[PBE0-D3(BJ)//ωB97X-D3(BJ)] gaseous WCl3Br⁻, quartet, anion of: bromotrichlorotungsten (remark: the doublet is spin-contaminated, so the true gap may differ much): electronic energy difference E(doublet) − E(quartet) = 0.35 eV